At the DFT (r2SCAN) level, In4P3As (P3m1) (+1.6% uniaxial strain along [0001]) shows an energy relative to the unstrained structure of 2.407 meV per atom and a uniaxial normal stress (compression negative) of 1.824 GPa.
At the r2SCAN+D3(BJ) level, 3R-S₂W ([11̄00]–[112̄0] shear strain: +3%) shows an energy relative to the unstrained structure of 5.002 meV per atom and a σ_shear of 2.967 GPa.
According to DFT (PBEsol), wurtzite CdSe (P6₃mc) ((112̄0) in-plane biaxial strain of -1.5%, no out-of-plane cell relaxation) has an energy relative to the unstrained structure of 5.025 meV per atom and a ⟨σ_∥⟩ (tension positive) of -1.821 GPa.
According to DFT (PBEsol), the calcium magnesium nitride Ca₂MgN₂ (C2/m) (-0.5% biaxial strain parallel to (001)) has an energy relative to the unstrained structure of 0.415 meV per atom and a ⟨σ_∥⟩ (tension positive) of -0.790 GPa.